DFT results

With r²SCAN, we obtain for ordered Hf0.5Zr0.5AuGa [P-6m2] a real dielectric function ε1(633 nm) of 15 and an ε2 at 633 nm of 27.
Calculations on SrPuGeO5 [C2/c] with r²SCAN yield an electron effective mass of 8.70 m_e.
Calculations on MgV2O4 (magnesium vanadium oxide) [P1] with r²SCAN+U shifted to the HSE06 gap yield a calculated energy difference ΔE (absorption onset minus band gap) of 0.26 eV, a direct absorption onset at α = 10 μm⁻¹ of 3.05 eV, a direct contribution to the absorption coefficient at 589 nm of 0.00 per μm and an ideal PCE at 0.5 μm absorber thickness (direct transitions only) of 6.2 %.
With r²SCAN+rVV10, we obtain for Cs3RhO3 (cesium rhodium oxide) [Cmcm] a formation energy relative to the convex hull of 16 meV per atom, a cohesive energy per atom of 3.66 eV per atom and a theoretical density of 5.27 g/cc.
With r²SCAN+U shifted to the HSE06 gap, we obtain for Sr2NiTiO6 (strontium nickel titanium oxide) [Fm-3m] a refractive index n (λ → ∞) of 2.76, an optical permittivity ε_opt of 7.60, a refractive index at 589 nm of 4.14, a direct absorption onset at α = 1 μm⁻¹ of 2.06 eV, a calculated energy difference ΔE (absorption onset minus band gap) of 0.44 eV and a direct absorption onset at α = 10 μm⁻¹ of 2.12 eV.
Calculations on SrUS2F [P4/nmm] with r²SCAN yield an E_f of -2.67 eV per atom.
Calculations on Ba2MoN3 (barium molybdenum nitride) [P-1] with r²SCAN yield an average volume of barium atoms by Bader partitioning of 25.4 Å^3, an average volume of molybdenum atoms by Bader partitioning of 13.1 Å^3 and an average volume of nitrogen atoms by Bader partitioning of 17.8 Å^3.
With r²SCAN+rVV10, we obtain for Nb2SiSe4 [P21/c] an average volume of niobium atoms by Bader partitioning of 13.5 Å^3, an average volume of silicon atoms by Bader partitioning of 13.2 Å^3 and an average volume of selenium atoms by Bader partitioning of 27.6 Å^3.
Calculations on SrCr2F6 (strontium chromium fluoride) [C2/m] with r²SCAN+U shifted to the HSE06 gap yield a refractive index n (λ → ∞) of 1.48, an optical permittivity ε_opt of 2.19, a refractive index at 589 nm of 1.49, a long-wavelength Δn of 0.017, a 589 nm birefringence of 0.021 and a Vd of 58.
With r²SCAN, we obtain for Ca4Ni4Si3 (calcium nickel silicide) [Cmcm] a width of the photon-energy range with hyperbolic dispersion of 0.60 eV and an average interband ε₂ between 800 and 2500 nm of 20.
Calculations on SrTiSi3O9 [P-6c2] with r²SCAN yield an incompressibility of 122 GPa.
With r²SCAN, we obtain for Cs5RbF6 (cesium rubidium fluoride) [C2/m] an energy separation ΔE to the next valence band of 0.00 eV.
With r²SCAN+U, we obtain for SrNi2(PO4)2·2H2O [C2/m] a magnetization M of 0.00 Bohr magnetons per atom.
Calculations on C7H14Br2O3 [Pmn21] with r²SCAN+rVV10 yield an electron effective mass of 1.80 m_e.
With r²SCAN, we obtain for Ca4RuAg intermetallic [C2/c] a Fermi-level density of states of 0.57 per eV per atom.
With r²SCAN+rVV10, we obtain for Cs2SeBr2Cl4 [I4/mmm] an energy separation ΔE to the next valence band of 0.44 eV.
With HSE06, we obtain for HgBrF5 [C2/c] a calculated bandgap of 3.63 eV.
Calculations on TaNbVO6 (tantalum niobium vanadium oxide) [P-31c] with r²SCAN+U yield an electron occupation of the 2p subshell per oxygen atom of 4.9 and a VBM-referenced center of mass of the occupied O 2p partial DOS of -4.87 eV.
Calculations on Cs5RbZnFeO5 [Cm] with r²SCAN+U yield a mh* (5° from a*) of 21 m_e and a hole effective mass at 5 degrees from the crystallographic c direction of 42 m_e.
With r²SCAN, we obtain for V4W3Mo4 [C2/m] a C_abs/V of a small sphere in water (400–700 nm) of 11 μm²/μm³ and a C_abs/V of a small sphere in water (700–1350 nm) of 3.9 μm²/μm³.
Calculations on Sr2PdAg3In4 [P-4m2] with r²SCAN yield an average volume of strontium atoms by Bader partitioning of 21.1 Å^3, an average volume of palladium atoms by Bader partitioning of 25.5 Å^3, an average volume of silver atoms by Bader partitioning of 26.5 Å^3 and an average volume of indium atoms by Bader partitioning of 25.8 Å^3.
Calculations on ordered Mg0.5Cd0.5O [I-42d] with r²SCAN yield an elastic constant C11 of 142 GPa, an elastic constant C12 of 107 GPa, an elastic constant C13 of 105 GPa, an elastic constant C33 of 124 GPa, an elastic constant C44 of 54.3 GPa and an elastic constant C66 of 50.4 GPa.
Calculations on Sc8NSe3S3 [R-3m] with r²SCAN yield a resistivity–mean free path product along the worst axis of 69.0 ×10⁻¹⁶ Ω m².
With r²SCAN, we obtain for Sc4Ti2In3N3 (scandium titanium indium nitride) [C2/c] a mean Bader effective charge QB of Sc of 1.57 e, a mean Bader effective charge QB of Ti of 1.41 e, a mean Bader effective charge QB of In of -1.03 e and a mean Bader effective charge QB of N of -2.00 e.